Simulation summary

r²SCAN+rVV10 predicts that MgIn2Se4 [I-42m] has a mh* (ab plane) of 0.70 mₑ and a hole mass parallel to the c-axis of 1.0 mₑ. hybrid DFT (HSE06) gives RbSi3As3 [Pbam] a calculated energy gap of 1.95 eV. DFT (r2SCAN) gives Ca2GaSn [Amm2] a ρλ product along the least favorable axis of 110 ×10⁻¹⁶ Ω m². DFT (r2SCAN) predicts that monoclinic erbium iron phosphide (Er2Fe12P7) [Pm, No. 6] has a ρλ product along the least favorable axis of 52.6 ×10⁻¹⁶ Ω m² and a spin polarization of the current of 18 %. DFT (r2SCAN) predicts that monoclinic intermetallic LaRuZn2 [C2/c, No. 15] has an interband contribution to ε2 at 3 eV of 15 and an interband contribution to ε2 at 5 eV of 8.1. r²SCAN+U gives BaLa3Cr3TiO12 [Pmmm] a largest local spin moment inside an integration sphere of 2.33 μB. DFT (r2SCAN) predicts that NaSr2TcH6 [Fm-3m] has a dNN(Tc–H) of 1.79 Å, a dNN(Na–H) of 2.13 Å and a dNN(Sr–H) of 2.78 Å. r²SCAN+U shifted to the HSE06 gap predicts that Ba3Cr2TaO9 [Ama2] has a calculated E_onset − Eg of 0.25 eV, a direct absorption edge (α = 10 μm⁻¹) of 1.26 eV, an optical absorption coefficient for vertical transitions at a wavelength of 589 nm of 0.50 per μm and a limiting efficiency of a 0.5-micrometre-thick solar cell based on the direct absorption spectrum of 22.3 %.